At the DFT-PBEsol level, Mg3ZnSe2Te2 (R3m, No. 160) shows a lowest q = 0 optical phonon frequency ν_opt (minus sign if imaginary) of 32.12 cm-1.
According to hybrid DFT (HSE06), Ba2SrZn2 (P-3m1, No. 164) has a lowest q = 0 optical phonon frequency ν_opt (minus sign if imaginary) of 59.66 cm-1.